Relaxed structures from a DFT study of a Si dangling bond (backed by three Si) near the interface of HfSiO4 on Si(001)

They can include metastable forms and reference structures, such as a clean host or a free molecule. Learned potentials proposed many of the starting structures, and made any amorphous part.

A reaction's end (H5Hf19O88Si123, charge -1), relaxed in HSE06:
235
Lattice="10.8885 0 0 0 10.8885 0 -1.2979 0.0441 32.6726" pbc="T T T"
O 1.202 3.945 0.104
O 3.601 6.823 0.096
O 9.259 1.433 0.168
Si 4.83 5.778 0.446
Si 0.252 5.234 0.477
Si 5.626 10.253 0.459
Si 8.116 2.504 0.643
Si 10.357 0.349 0.712
Si 2.555 7.931 0.735
Si 7.431 8.667 0.653
Si 2.281 2.897 0.776
Si 9.33 4.191 1.746
Si 6.485 1.248 1.774
Si 6.452 6.882 1.807
Si 3.849 4.165 1.922
Si 3.844 9.538 1.865
Si 9.189 9.583 1.908
Si 1.045 1.421 2.065
Si 1.105 6.74 2.074
Si 7.891 5.501 3.1
Si 2.473 0.006 3.244
Si 5.197 2.697 3.161
Si 10.561 8.185 3.239
Si 7.854 0.042 3.295
Si 10.581 2.858 3.302
Si 5.126 8.162 3.29
Si 2.508 5.444 3.398
Si 6.567 4.1 4.508
Si 3.811 1.399 4.586
Si 9.224 1.442 4.614
Si 9.192 6.83 4.577
Si 1.083 9.539 4.582
Si 6.499 9.546 4.629
Si 1.082 4.116 4.694
Si 3.823 6.845 4.708
Si 10.615 0.049 5.924
Si 5.221 5.446 5.946
Si 5.146 0.038 5.969
Si 2.447 2.725 5.988
Si 7.879 2.786 5.966
Si 10.577 5.503 5.969
Si 2.424 8.213 5.998
Si 7.864 8.184 5.971
Si 1.075 1.374 7.342
Si 6.516 1.409 7.308
Si 3.825 4.114 7.3
Si 9.239 4.132 7.344
Si 1.052 6.852 7.328
Si 9.25 9.57 7.283
Si 6.531 6.817 7.352
Si 3.788 9.578 7.352
Si 7.883 0.032 8.643
Si 2.446 5.483 8.64
Si 2.43 0.036 8.722
Si -0.284 2.756 8.69
Si 5.171 2.771 8.669
Si 7.891 5.477 8.725
Si -0.296 8.221 8.669
Si 5.153 8.195 8.695
Si 3.822 1.427 10.029
Si 9.211 1.389 10.027
Si 1.109 4.131 10.02
Si 3.77 6.833 10.044
Si 9.252 6.871 10.05
Si 6.54 9.568 10.036
Si 6.508 4.112 10.068
Si 1.058 9.544 10.058
Si -0.326 0.021 11.374
Si 5.184 0.069 11.373
Si 7.85 2.723 11.417
Si 2.494 2.803 11.386
Si -0.247 5.508 11.364
Si 5.138 5.489 11.408
Si 2.417 8.187 11.424
Si 7.878 8.202 11.424
Si 1.095 1.398 12.621
Si 9.245 4.146 12.653
Si 3.83 9.586 12.695
Si 6.482 1.386 12.846
Si 3.829 4.14 12.832
Si 1.072 6.822 12.821
Si 6.486 6.846 12.771
Si 9.223 9.573 12.797
Si -0.241 2.777 13.913
Si 2.438 0.059 13.984
Si 7.836 5.407 14.044
Si 5.144 8.262 14.12
Si 2.486 5.511 14.206
Si -0.334 8.179 14.154
Si 7.829 10.877 14.199
Si 5.168 2.788 14.253
Si 9.29 1.476 15.276
Si 1.052 4.062 15.392
Si 9.05 6.85 15.419
Si 1.149 9.574 15.376
Si 3.664 1.401 15.483
Si 6.553 4.177 15.61
Si 3.929 6.858 15.551
Si 6.5 9.489 15.655
Si -0.52 5.324 16.539
Si -0.14 0.213 16.562
Si 8.317 3.005 16.771
Si 2.747 8.509 16.778
Si 4.885 10.794 16.796
Si 2 2.456 16.853
Si 5.52 5.838 16.936
Si 7.232 7.515 16.859
O 9.356 4.218 17.205
O 0.891 1.284 17.331
O 3.831 9.65 17.509
O 0.298 6.184 17.649
H 9.98 10.357 17.589
O 5.347 0.813 18.092
O 8.21 2.092 18.1
O 2.362 2.97 18.346
O 2.084 8.197 18.254
O 7.672 7.691 18.442
H 6.913 5.551 19.058
Hf 0.594 7.151 19.28
H 7.319 5.104 19.521
O 3.158 0.638 19.616
Si 4.788 0.991 19.59
O -0.326 0.422 19.824
O 9.924 8.52 19.779
Hf 3.196 9.4 19.823
Hf 8.844 1.708 19.932
Hf 1.535 2.089 19.954
O 9.815 5.858 20
O -0.108 3.236 20.142
O 4.154 7.731 20.077
O 5.094 2.435 20.225
O 7.518 0.375 20.287
O 4.347 5.042 20.256
O 1.956 6.241 20.299
Hf 8.216 7.252 20.28
O 1.278 9.21 20.306
O 5.208 10.528 20.449
O 8.351 3.61 20.501
Si -0.227 9.815 20.49
Si 9.744 4.37 20.73
Si 3.521 6.366 20.714
Si 4.249 3.612 20.996
O 2.712 3.158 21.074
O 7.583 8.952 21.228
Si 6.628 10.339 21.407
O 7.04 6.234 21.7
O 1.383 0.94 21.877
O 3.173 9.753 22.038
O 9.333 1.633 22.107
O -0.61 9.88 22.054
O -0.882 4.723 22.296
O 3.619 6.587 22.295
O 9.284 7.335 22.331
O 4.904 3.866 22.494
O 6.923 0.533 22.635
O 5.742 9.229 22.588
Si 2.661 0.278 22.694
O 3.817 1.341 22.932
Si 8.013 1.642 23.11
Hf 7.347 7.982 23.148
Si 9.667 6.024 23.21
Hf -0.187 0.38 23.289
Hf 6.56 5.036 23.324
Hf 4.134 8.191 23.312
O 7.314 3.072 23.367
O 5.739 6.957 23.896
O 2.088 7.982 24.031
O 8.269 5.849 24.052
O 1.841 10.88 24.079
Hf 4.58 2.668 24.184
O 0.044 6.189 24.18
O 8.897 0.968 24.343
O 7.873 9.088 24.648
Si 1.34 6.813 24.884
O 5.668 1.292 25.023
O -0.234 10.019 24.95
O 5.627 4.37 25.175
O 2.432 5.658 25.227
O 3.961 9.204 25.178
O 3.025 3.116 25.325
Hf 1.731 9.432 25.703
Hf 8.853 10.291 25.776
Si 2.536 4.378 26.208
O 0.96 7.679 26.196
Si 5.911 1.084 26.579
Si 4.513 9.267 26.702
O 7.441 0.647 26.915
O 1.085 4.252 26.942
O -1.063 1.168 26.961
O 5.637 8.165 27.08
O 5.049 10.729 27.091
Hf 5.717 4.409 27.204
O 1.211 10.645 27.195
O 5.652 2.482 27.31
O 3.597 4.597 27.449
O 8.983 9.167 27.412
O 3.156 9.102 27.546
O 7.632 4.712 27.738
Si 0.207 0.766 27.817
O 1.12 2.003 28.415
O 5.187 6.133 28.649
Si 5.792 7.643 28.63
Hf 8.409 1.081 28.667
Hf 0.601 4.086 28.781
O 9.572 3.201 28.881
Si 8.474 8.884 28.905
Si 8.649 4.587 28.985
O 7.376 7.681 29
O 3.517 0.831 29.091
O -0.92 5.596 29.07
O -0.587 0.281 29.18
O 7.849 10.258 29.472
Si 2.292 1.684 29.598
O 5.257 3.799 29.565
O 1.618 5.706 29.649
O 4.9 8.545 29.606
Hf 3.686 5.029 29.708
Hf 3.349 9.763 29.679
O 7.188 2.068 29.783
O -1.091 8.494 29.83
O 2.402 3.299 29.896
O 1.608 8.782 29.939
O 7.731 4.54 30.328
Si 6.562 3.386 30.433
Hf 0.174 7.006 30.408
O 1.553 0.677 30.638
Hf 0.183 10.096 30.754
O 3.965 5.385 31.6
O 3.849 10.257 31.581
O -0.942 6.095 31.74
O 6.136 3.182 31.968
H 6.564 8.312 31.959
O 0.41 8.417 32.065
O -1.044 10.778 32.073
H 1.681 2.244 32.349
